DFT (PBEsol) run on In2Mn in #123 finished: average volume per atom = 20.3 Å³ per atom
DFT (PBEsol) run on ordered InAs0.25Sb0.75 in #25, +1% (001) biaxial strain finished: average volume per atom = 33.2 Å³ per atom